First-principles data

compound	symmetry	method	calculated bandgap [eV]
NaCuCO$_{3}$	#62	r2SCAN+rVV10	2.1
CsPb$_{2}$Ta$_{3}$O$_{10}$	#123	r2SCAN	2.5
Li2Pb2Te3	R-3m	HSE06	1.7
RbInTe$_{2}$	#140	HSE06	1.8